1. Pd3As2Se2 (C2/m), +3.6% shear strain between [010] and [001]: PBEsol DOS within ~0.4 eV of E_F 0.389 states/eV per atom, total energy per atom referenced to zero strain 0.671 meV/atom, τ 0.311 GPa